Crystal	Space group	Case	Functional	Remark	Result
amorphous As11Te89	-	-	DFT (r2SCAN)	-	total dielectric constant (electronic + ionic) 35.077
Co1 N3 Sr1	C2/m, No. 12	300 K	DFT (r2SCAN)	-	median τ of heat-carrying phonons along the direction of lowest κ 7.1 ps
Ni4IrPd3	I4/mmm	-	r2SCAN + SOC	-	mL(Ir) with spins along the c direction 0.192 μB; orbital contribution to the Ir magnetic moment with spins oriented along the a axis 0.208 μB
melt-quenched amorphous Si₀.₇₈La₀.₂₂O₁.₄₇N₀.₂₈	-	-	r2SCAN+U with HSE06's shift	a learned potential made the glass	theoretical Tauc bandgap Eg 5.339 eV; index of refraction at 633 nm 1.712